{"compound": "Cd2TeO", "space_group": "P-4m2", "method": "PET-OMat-S (machine-learned potential)", "remark": "doubtful: the cell and its end members may not have kept one structure", "mixing energy relative to CdTe and CdO in the F-43m structure [meV per atom]": 160.8}